DFT results

CsRbO6Cl2 (R3m) by PBE+D3(BJ) (remark: doubtful) => hole mass (harmonic mean over directions) 5.577 m_e
Ag1 K2 Nb1 S4 (Fddd) by MS2 => hole mass (harmonic mean over directions) 1.450 m_e
MoSeTe (P63mc) by LDA (VWN) => hole mass (harmonic mean over directions) 1.171 m_e
Ga2 In1 N3 (Cm) by DFT (PBE) => hole mass (harmonic mean over directions) 0.236 m_e
Al6 As5 P1 (Cm) by optB88-vdW => hole mass (harmonic mean over directions) 0.268 m_e
ZnInGaTe4 (I-4) by rSCAN => hole mass (harmonic mean over directions) 0.242 m_e, energy of mixing from ZnIn2Te4 and ZnGa2Te4 in the I-4 structure 3.540 meV/atom
Cl1 Cr1 O1 (Pmmn), freestanding sheet, 3L by r2SCAN meta-GGA => hole mass (harmonic mean over directions) 0.858 m_e, largest spin moment on one atom 2.910 μB
Cs2 F1 H1 (R-3m) by PBEsol+D3(BJ) (remark: doubtful) => hole mass (harmonic mean over directions) 5.624 m_e
delta-GaSe, freestanding sheet, 2L by r²SCAN+D3(BJ) => hole mass (harmonic mean over directions) 2.918 m_e
Hf1 S6 Se2 Sn3 (C2/m) by revPBE => hole mass (harmonic mean over directions) 0.483 m_e
WMoSe4 (Pmma), sheet, 2 layers by r²SCAN+rVV10 => hole mass (harmonic mean over directions) 1.190 m_e
Al1 In1 N3 Sc1 (P3m1) by DFT-LDA (remark: doubtful) => hole mass (harmonic mean over directions) 0.701 m_e
Ag6 As1 P1 S8 (Pm) by PBE+D3(BJ) => hole mass (harmonic mean over directions) 0.899 m_e
I1 P1 Zn2 (R3m) by PBE+D3(BJ) => hole mass (harmonic mean over directions) 0.231 m_e, shear modulus (Hill average) 12.84 GPa, Young's modulus (Hill average) 34.35 GPa, elastic constant C11 96.86 GPa, elastic constant C12 37.97 GPa
Ga1 In5 Se6 (Cm) by DFT-LDA (remark: doubtful: the gap is so narrow that the bands may be inverted) => hole mass (harmonic mean over directions) 0.090 m_e
Al3 In2 Mg3 O12 Sc1 (Cm) by DFT-LDA (remark: doubtful) => hole mass (harmonic mean over directions) 2.257 m_e
K3 Na1 O6 Se1 Te1 (P3) by r²SCAN+D3(BJ) => hole mass (harmonic mean over directions) 2.002 m_e, energy of mixing from K3NaTe2O6 and K3NaSe2O6 in the P-3 structure 2.027 meV/atom
K1 Na1 O3 Te1 (P3) by DFT (PBEsol) => hole mass (harmonic mean over directions) 1.827 m_e, highest zone-centre vibration of the computed cell 738.6 cm⁻¹
Br2 Cl1 Cs1 Sr1 (Pm) by LAK (remark: doubtful) => hole mass (harmonic mean over directions) 1.723 m_e
Al1 Ga1 Sb2 (Pmc2₁) by DFT (PBEsol) => hole mass (harmonic mean over directions) 0.116 m_e, shear modulus (Hill average) 29.51 GPa, Young's modulus (Hill average) 74.68 GPa, Poisson's ratio (Hill average) 0.265, Vickers hardness (empirical estimate) 4.456 GPa [lab value: Al0.5Ga0.5Sb (alloy, F-43m): Knoop hardness 335 kgf/mm² (polycrystal)]
La1 Lu1 O3 (P2₁/m) by DFT (PBE) (remark: doubtful) => hole mass (harmonic mean over directions) 3.304 m_e
I1 Na1 O3 (P2₁3) by DFT (PBEsol) (remark: doubtful) => hole mass (harmonic mean over directions) 3.010 m_e
HfSSe (P21/m) by optB88-vdW => hole mass (harmonic mean over directions) 0.295 m_e
LiAg2Cu2Cl5 (Cm) by DFT (PBEsol) (remark: doubtful) => hole mass (harmonic mean over directions) 2.464 m_e
Ga2 In3 N6 Sc1 (C2/m) by DFT (PBEsol) => hole mass (harmonic mean over directions) 0.601 m_e, shear modulus (Hill average) 104.2 GPa, Young's modulus (Hill average) 265.4 GPa, highest zone-centre vibration of the computed cell 593.4 cm⁻¹, energy of mixing from ScInN2 and GaInN2 in the R-3m structure 9.388 meV/atom, Poisson's ratio (Hill average) 0.274
Sr2HfZrO6 (I4/m) by DFT (PBE) => hole mass (harmonic mean over directions) 2.241 m_e
Bi1 O4 P1 Se4 Ta2 (Cm) by DFT (PBEsol) (remark: doubtful) => hole mass (harmonic mean over directions) 0.432 m_e
Mo2 S1 Se3 (Cm), freestanding sheet, 2L by optB88-vdW => hole mass (harmonic mean over directions) 1.215 m_e
C6 Ge2 Pb3 Si1 (P31m) by DFT (PBE) => hole mass (harmonic mean over directions) 0.148 m_e, shear modulus (Hill average) 88.08 GPa, Young's modulus (Hill average) 213.0 GPa, highest zone-centre vibration of the computed cell 757.2 cm⁻¹, energy of mixing from PbSiC2 and PbGeC2 in the P3m1 structure -5.496 meV/atom
As1 P3 S12 Zr2 (Pm) by DFT (PBEsol) (remark: doubtful) => hole mass (harmonic mean over directions) 0.844 m_e
As1 In6 P4 Sb1 (C222) by r2SCAN meta-GGA => hole mass (harmonic mean over directions) 0.104 m_e, shear modulus (Hill average) 30.65 GPa, Young's modulus (Hill average) 78.80 GPa, energy of mixing from In3P2As and In3P2Sb in the I-4m2 structure 2.640 meV/atom, Poisson's ratio (Hill average) 0.286, Vickers hardness (empirical estimate) 4.627 GPa
As1 Lu2 O8 V1 (I-4m2) by DFT (PBE) => hole mass (harmonic mean over directions) 4.706 m_e, highest zone-centre vibration of the computed cell 877.9 cm⁻¹